Simulation summary

Within r2SCAN+rVV10//rev-vdW-DF2, H2* dissociation to 2 H* on Ru(0001) pre-covered with 5.9 I atoms/nm² (1.02 nm² cell) (remark: not checked against measurements) is found to have a reaction energy at infinite separation of the adsorbed species of -0.23 eV.

Within RPBE//rev-vdW-DF2, CO loss from CF3CO* to give CF3* and CO* on Rh(111) with a pre-existing adlayer of 4.0 CO per nm² (1.01 nm² cell) (remark: not checked against measurements) is found to have a reaction energy at infinite separation of the adsorbed species of -0.80 eV.

Within RPBE//rev-vdW-DF2, cyclo[C(CH2CH3)(SiCl)CHCHCHCH]* ⟶ cyclo[C(CH2CH3)(Si)CHCHCHCH]* + Cl* on CoSi2(111) with Si termination (remark: not checked against measurements) is found to have a reaction energy at infinite separation of the adsorbed species of -0.51 eV.

the reaction CNH2* → CNH* + H* on Si-terminated ZrSi2(021) (axes c < a < b) was studied in RPBE//rev-vdW-DF2 (remark: not checked against measurements), where its reaction energy at infinite separation of the adsorbed species equals -0.15 eV.

Within rev-vdW-DF2//r2SCAN+rVV10, the etch step *WBr + *Br → WBr2(g) (the W is an adatom, and takes Br from the terrace) on W(110) with 0.9 Br/nm² on the terrace (1.13 nm² cell) (remark: not checked against measurements; the initial surface has a lower form; the open-shell product is less sure) is found to have a reaction energy to the separated products of 7.03 eV.

the reaction SiH2Br* → SiH2* + Br* on Si/Ti-terminated C54-TiSi2(131) (axes a < b < c) was studied in optB88-vdW//rev-vdW-DF2 (remark: not checked against measurements), where its reaction energy at infinite separation of the adsorbed species equals -0.86 eV.

Within optB88-vdW//rev-vdW-DF2, the reaction SiCl3CH2CHCH2* → SiCl2CH2CHCH2* + Cl* on Si-terminated PtSi(011) (axes b < a < c) (remark: not checked against measurements) is found to have a reaction energy at infinite separation of the adsorbed species of -0.93 eV.

Within RPBE//rev-vdW-DF2, the reaction SiH3CH3* → CH3* + SiH3* on Si-terminated MnP-type RhSi(011) (axes b < a < c) (remark: not checked against measurements) is found to have a reaction energy at infinite separation of the adsorbed species of -0.95 eV.

the dissociation of adsorbed CHNH into adsorbed HCN and H on Mo/N-terminated β-Mo2N(001) was studied in RPBE//rev-vdW-DF2 (remark: not checked against measurements), where its reaction energy at infinite separation of the adsorbed species equals 0.10 eV.

Within rev-vdW-DF2//r2SCAN+rVV10, the reaction MoO2Br2 → MoOBr2* + O* at a full inhibitor layer of acetylacetone (enol) (bound by Hacac → C5H7O2* + ½ H2; 3.3 per nm²) on clean molybdenum (110) surface (1.54 nm² cell) (remark: not checked against measurements; its electronic state is in doubt) is found to have a ΔE_r for forming the adsorbed products from the non-interacting reactants of -0.96 eV.

The reaction [C4H12NSi]* + Ru(tmm)(CO)3 → [C4H12NSi]Ru(tmm)(CO)2* + CO (Ru(tmm)(CO)3 = tricarbonyl(trimethylenemethane)ruthenium) at a full inhibitor layer of bis(dimethylamino)dimethylsilane (bound by SiMe2(NMe2)2 + H* → SiC4H12N* + C2H7N; 2.0 per nm²), less one molecule per cell, on OH/NH-covered β-Si3N4(0001), with 6.0 OH nm⁻² and 6.0 NH nm⁻² (1.50 nm² cell) was studied in optB88-vdW//r2SCAN+rVV10 (remark: not checked against measurements; the slab has a lower form), where its ΔE_r for forming the adsorbed products from the non-interacting reactants equals 0.89 eV and its E(separated products) − E(separated reactants) equals 0.90 eV.

The reaction Si-H* + Ge2H6 → Si-GeH2(GeH3)* + H2 on Si(100)-(2×1) with two H per dimer, one on each dimer atom (1.18 nm² cell) was studied in HSE06-D3(BJ)//r2SCAN+rVV10 (remark: not checked against measurements), where its reaction energy (from the separated reactants to the separated products, with the product in its lowest form found) equals -0.63 eV.

Within r2SCAN+rVV10//rev-vdW-DF2, the reaction SiCl(CH3)2* → SiClCH3* + CH3* on Ir(111) (remark: not checked against measurements) is found to have a reaction energy at infinite separation of the adsorbed species of -0.38 eV.

The etch step *GaCl2 + HF(g) → *GaCl2-F + H (on 1 N) (HF splitting its H-F bond) on GaN(0001), with three Cl for every four top Ga atoms (1.05 nm² cell) was studied in RPBE//r2SCAN+rVV10 (remark: not checked against measurements; other bonds change too; the polar slab has an unscreened field; the product isn't quite the equation's), where its ΔE_rxn (separated reactants → product) equals 1.18 eV.

the reaction Ni(dmap)* → Ni* + dmap* on Ni(111) (dmap: 1-dimethylamino-2-propoxide) was studied in RPBE//rev-vdW-DF2 (remark: this method puts whole depositions too far uphill), where its reaction energy at infinite separation of the adsorbed species equals 0.78 eV.

Within ωB97M-V//r2SCAN+rVV10, the reaction O-H* + HfCp(OMe)3 → O-Hf(OMe)3* + CpH (HfCp(OMe)3 = (cyclopentadienyl)trimethoxohafnium) at a full inhibitor layer of bis(dimethylamino)dimethylsilane (bound by SiMe2(NMe2)2 + H* → SiC4H12N* + C2H7N; 1.7 per nm²), less one molecule per cell, on amorphous HfO2 surface bearing 6.7 OH groups per nm² (1.19 nm² cell) (remark: not checked against measurements; one patch of a glass that a learned potential made) is found to have a ΔE_r for forming the adsorbed products from the non-interacting reactants of -1.56 eV and an E(separated products) − E(separated reactants) of -0.82 eV.

Within RPBE//rev-vdW-DF2, the CH2CCCCH2* → CH2CC* + CH2C* step on ruthenium/silicon-terminated CsCl-type RuSi(110) (remark: not checked against measurements) is found to have a reaction energy at infinite separation of the adsorbed species of -0.34 eV.

Within optB88-vdW//rev-vdW-DF2, CH3CNCH3* → CH3NCCH2* + H* on Cu(111) (remark: not checked against measurements) is found to have a reaction energy at infinite separation of the adsorbed species of 0.87 eV.

Within optB88-vdW//rev-vdW-DF2, MoBr_ads + H_ads -> Mo_ads + HBr_ads on Mo3Si(110) (Si-terminated) (remark: this method puts whole depositions too far uphill) is found to have a reaction energy at infinite separation of the adsorbed species of 1.82 eV.

Within RPBE//r2SCAN+rVV10, the reaction SiH3* + H* → SiH2* + H2(g) (elimination from an adsorbed fragment; the group's H leaves with the other site's H) at an atom of a step's edge and the lower terrace's nearest (Si-SiH3 and C-H) on stepped 4H-SiC(000-1) surface with bilayer steps, H-terminated except at the reaction site (2.62 nm² cell) (remark: not checked against measurements) is found to have a reaction energy to the separated products of 0.73 eV, an energy change of reaction up to the adsorbed products of 0.74 eV and an E_des (product) of -0.01 eV.

The reaction O-H* + MoCl5 → O-MoCl4* + HCl at a full inhibitor layer of 3-hexyne (bound by hexyne + H* → C6H11*; 2.7 per nm²) on amorphous TiO2 surface bearing 4.1 OH groups per nm² (1.46 nm² cell) was studied in r2SCAN+rVV10 (remark: not checked against measurements; one patch of a glass that a learned potential made), where its E(separated products) − E(separated reactants) equals -0.91 eV.

Within HSE06-D3(BJ)//r2SCAN+rVV10, the reaction C3H9OSi* + H2 → C3H10OSi + H* at a full inhibitor layer of chlorotrimethylsilane (bound by SiMe3Cl + H* → SiC3H9* + HCl; 2.7 per nm²) on amorphous Al2O3 with 7.2 OH per nm² (1.11 nm² cell) (remark: r2SCAN+rVV10 missed its lab check on layers' densities and losses; one patch of a glass that a learned potential made; other bonds change too; the slab has a lower form) is found to have a ΔE_r for forming the adsorbed products from the non-interacting reactants of 0.88 eV, an E(separated products) − E(separated reactants) of 2.23 eV and a byproduct desorption energy, E_des of 1.35 eV.

Within r2SCAN+rVV10, the reaction EtSH → SEt* + H* (by S-H scission, on the surface's metal atoms; EtSH = ethanethiol) on bare TiN(100) slab (1.16 nm² cell) (remark: not checked against measurements) is found to have a ΔE_r for forming the adsorbed products from the non-interacting reactants of -1.27 eV.

Within r2SCAN+rVV10//rev-vdW-DF2, H–O bond scission of OH* to H* + O* over the Al/Rh termination of RhAl(110) (remark: not checked against measurements) is found to have a reaction energy at infinite separation of the adsorbed species of -0.43 eV.

Within HSE06-D3(BJ)//r2SCAN+rVV10 with a CCSD(T) cluster correction, the etch step (*O)3Sn(OH) + HF(g) + H2O(g) → (*O)3SnF + H2O(g) + H2O(g) (HF replacing OH, with H2O as the proton's relay; Sn in place of the reacting Si atom) on (101) surface of α-cristobalite SiO2 with a single-silanol density of 4.9 nm⁻² (1.63 nm² cell) (remark: not checked against measurements) is found to have a net energy change from isolated reactants to isolated products of -0.08 eV, a relative energy of the adsorbed product state (separated reactants = 0) of -1.36 eV and a total desorption energy of the two gaseous products of 1.28 eV.

the reaction SiClF* → SiCl* + F* on Si-terminated tetragonal MoSi2(112) was studied in rev-vdW-DF2 (remark: not checked against measurements; the surface itself rearranges), where its reaction energy at infinite separation of the adsorbed species equals -0.22 eV.

*CH3CH2CHC → *CH3CHCHC + *H on theta-CuAl2(001) (Al-terminated) was studied in rev-vdW-DF2 (remark: not checked against measurements), where its reaction energy at infinite separation of the adsorbed species equals 0.21 eV.

dissociation of adsorbed AlH(CH3) into Al(CH3)* and H* on Al-terminated Al3Ti(110) was studied in optB88-vdW//rev-vdW-DF2 (remark: this method puts whole depositions too far uphill), where its reaction energy at infinite separation of the adsorbed species equals 0.08 eV.

Within rev-vdW-DF2, CH2NCH2* → CH2N* + CH2* on Hf/N-terminated HfN(100) (remark: not checked against measurements; the program warned about an electronic state) is found to have a reaction energy at infinite separation of the adsorbed species of 0.40 eV.

the splitting of adsorbed SiHBr into adsorbed SiBr and one hydrogen adatom on the silicon-terminated (210) face of TiSi (axis lengths b < c < a) was studied in optB88-vdW//rev-vdW-DF2 (remark: not checked against measurements), where its reaction energy at infinite separation of the adsorbed species equals 0.20 eV.

the surface reaction SiH3OCH(CH2N(CH3)2)(CH3)(ads) → dmap(ads) + SiH3(ads) on δ-Ni2Si(100) (Ni termination, b < a < c) (dmap: 1-dimethylamino-2-propoxide) was studied in rev-vdW-DF2 (remark: not checked against measurements), where its reaction energy at infinite separation of the adsorbed species equals -0.01 eV.

Within ωB97M-V//r2SCAN+rVV10, the reaction H(g) + H* → H2(g) (abstraction by a radical) at a surface Si atom on H-passivated Si(001)-(2×1) with one Ge atom immediately below the reaction site (2.36 nm² cell) (remark: not checked against measurements) is found to have an E(separated products) − E(separated reactants) of -0.98 eV, an energy change from separated reactants to products still adsorbed on the surface of -1.01 eV and an E_des (product) of 0.03 eV.